Simulation summary

AlSbB2O6 (C2/c), (021) surface | r2SCAN+rVV10 | surface energy γ: 0.57 J/m^2
osarsite (OsAsS), (010)-oriented surface | DFT-r2SCAN | surface energy γ: 1.49 J/m^2
GeWO4 (P213) | r2SCAN+U | magnetic moment: 0.00 μB/atom
magnesium hafnium nitride MgHf$_2$N$_3$ (Immm, #71) | r2SCAN, for the best-conducting or the mean polarisation | lowest plasmon energy ħω_p (highest-conductivity or averaged polarization): 2.35 eV
Lu$_3$Ga$_2$Al$_3$O$_{12}$ garnet | DFT-r2SCAN | ρ: 7.17 g/cm^3 | signed distance to the hull of all other phases (positive above): 16 meV per atom | energy of cohesion: 6.41 eV/atom
La$_3$SiN$_4$F (Pnma, #62) | r2SCANh | computed direct band gap: 3.11 eV | computed band gap in the presence of spin-orbit coupling: 3.03 eV | ρ: 6.54 g/cm^3 | signed distance to the hull of all other phases (positive above): -26 meV per atom
PbSc3Te6 (C2/m), spin-orbit: if heavy | the bands' velocities (r2SCAN, with PBEsol's spin-orbit correction) | Drude plasma frequency from r2SCAN, SOC-corrected where applicable: 1.96 eV
strontium oxide SrO$_2$ (C2/c, #15) | r2SCAN+rVV10 | computed band-gap energy: 3.62 eV
Na-Au compound NaAu (Fm$\bar{3}$m, #225) | DFT-HSE06 (remark: without LO-TO splitting) | top zone-centre optical mode: 136 cm-1
Ac$_3$SbO$_3$ (Pnma, #62) | DFT-r2SCAN | computed band-gap energy: 0.84 eV
Ti2Ta3 (R-3m) | r2SCAN+rVV10, for the best-conducting or the mean polarisation (remark: above a zero of ε1 at 2.18 eV that is too damped to count) | lowest plasmon energy ħω_p (highest-conductivity or averaged polarization): 14.05 eV
tetragonal Mo$_2$B, (310)-oriented surface | DFT-r2SCAN | surface energy γ: 3.34 J/m^2
rubidium yttrium scandium selenide Rb$_3$Y$_2$ScSe$_6$ (C2/m, #12) | DFT-r2SCAN | magnetic moment: 0.00 μB/atom
Rb$_3$Y$_2$ScSe$_3$S$_3$ (C2/m, #12) | DFT-HSE06 | computed band-gap energy: 2.53 eV
Au3Si4P4H (P3m1) | DFT-r2SCAN | volume per atom: 19.3 A^3/atom
HgSe (P-3m1) | r2SCAN+D4 | magnetic moment: 0.00 μB/atom